Crystal, Space group, Method, Result
rhombohedral FeV6Sb3O24, "R3, #146", r2SCAN+U, net spin moment 0.15 Bohr magnetons per atom
cubic Tb10Mn13C18, "I-43m, #217", r2SCAN meta-GGA, second-order elastic constant C11 307 GPa; second-order elastic constant C12 61.8 GPa; second-order elastic constant C44 84.7 GPa
Ca4Pd3Ag, Pmm2, r2SCAN meta-GGA, Ca 3d projected DOS at the Fermi level (states/eV per Ca atom) 0.25; Pd 4d projected DOS at the Fermi level (states/eV per Pd atom) 0.073; Ag 4d projected DOS at the Fermi level (states/eV per Ag atom) 0.018
tetragonal V2MnIr2CuGa2, "P-4m2, #115", r2SCAN meta-GGA, mean V Bader volume 9.7 Å3; mean Mn Bader volume 11.3 Å3; mean Ir Bader volume 20.6 Å3; mean Cu Bader volume 11.8 Å3; mean Ga Bader volume 11.9 Å3
monoclinic C18H7F5, "C2/c, #15", r2SCAN+rVV10 shifted to the HSE06 gap, "calculated onset–gap separation (E_onset − E_gap) 0.04 eV; direct absorption onset at α = 10 μm⁻¹ 2.57 eV; linear absorption coefficient (direct transitions, 589 nm) 0.00 per μm; photovoltaic efficiency limit of a 0.5 μm film from direct optical transitions 10.5 %"
tetragonal CuRuO4, "I4_1/a, #88", r2SCAN+U+rVV10, nearest-neighbour Ru–O distance 1.75 Å; nearest-neighbour Cu–O distance 2.00 Å
ThSi2-type ErSi2, -, r2SCAN meta-GGA, ρ × λ (worst axis) 17.7 ×10⁻¹⁶ Ω m²
trigonal Pt2BiTe, "P-3m1, #164", r2SCAN+rVV10, mean net atomic charge of Pt from Bader analysis -0.53 e; mean net atomic charge of Bi from Bader analysis 0.81 e; mean net atomic charge of Te from Bader analysis 0.25 e
tetragonal Ca2Au3Zn4Sn, "P-4m2, #115", r2SCAN meta-GGA, calculated electronic band gap 0.00 eV
tetragonal La3Mn2N6, "I4/mmm, #139", r2SCAN meta-GGA, electronic density of states at the Fermi level N(EF) 0.35 per eV per atom
orthorhombic Ca2YPt3, "Cmmm, #65", r2SCAN meta-GGA, mean net atomic charge of Ca from Bader analysis 1.37 e; mean net atomic charge of Y from Bader analysis 1.76 e; mean net atomic charge of Pt from Bader analysis -1.50 e
monoclinic Mn3OF5, "C2/m, #12", r2SCAN+U, nearest-neighbour Mn–O distance 1.88 Å; nearest-neighbour Mn–F distance 2.03 Å
orthorhombic Ni13Pt3, "Amm2, #38", r2SCAN meta-GGA, "plasma energy 5.50 eV; rms Fermi velocity ⟨v_F²⟩^(1/2) 3.27 ×10⁵ m/s; ρ0 × λ 7.30 ×10⁻¹⁶ Ω m²; ωp,min 5.46 eV; ωp,max 5.53 eV; product of resistivity and electron mean free path along the most favourable axis 7.06 ×10⁻¹⁶ Ω m²"
tetragonal NdTiGe, "P4/nmm, #129", r2SCAN meta-GGA, principal EFG component Vzz at the Ti site -0.34 ×10²¹ V/m²; Ti-site field-gradient asymmetry parameter 0.00; absolute value of the nuclear quadrupole coupling constant of titanium 2.05 MHz; highest ν_NQR(Ti) 0.440 MHz; principal EFG component Vzz at the Ge site 2.30 ×10²¹ V/m²; Ge-site field-gradient asymmetry parameter 0.00
Ag2TeS, P21, HSE06 hybrid DFT, calculated lowest direct bandgap 1.61 eV; bandgap calculated with spin–orbit coupling (SOC) 1.08 eV; calculated smallest same-k valence-to-conduction gap with SOC 1.50 eV
Ba3SnI2, C2/m, r2SCAN+rVV10, mean Ba Bader volume 32.5 Å3; mean Sn Bader volume 63.3 Å3; mean I Bader volume 56.8 Å3